DFT results

a-InGaZnO4 (cooling rate 3 K/ps), In atom (bonded to 5 O and 1 H; to 5 O without the defect; 2.13 Å from the defect) at interstitial H (charge -1; as H on metal; nearest metals Ga at 1.6 Å, In at 2.1 Å, Zn at 2.6 Å, Zn at 3.2 Å and Zn at 3.3 Å) by HSE06 on r2SCAN geometries (remark: such values missed their lab check, which had only other elements; a learned potential made the glass; usually not the lowest form at this charge; includes a lasting rearrangement of the glass) -> ¹¹⁵In NQCC (C_Q) 225 MHz